* Ba2CdAsP (space group Cmc2_1, no. 36), wavelength: 589: HSE06 with independent particles, at long wavelengths HSE06 independent-particle refractive index in the long-wavelength limit 2.93, HSE06 independent-particle birefringence in the long-wavelength limit 0.030